Computed values

HSE06-D3(BJ)//r2SCAN+rVV10 gives the reaction N-H* + Hf(NMe2)4 → N-Hf(NMe2)3* + HNMe2 (Hf(NMe2)4 = tetrakis(dimethylamido)hafnium) on monoclinic HfO₂(001) (aminated, bridging NH₂: 3.8 nm⁻², bridging OH: 3.8 nm⁻²) (surface cell area 1.06 nm²) (remark: r2SCAN+rVV10 missed its lab check on barriers; crowded by its periodic images; the slab has a lower form) an E_a from the adsorbed state of 0.61 eV.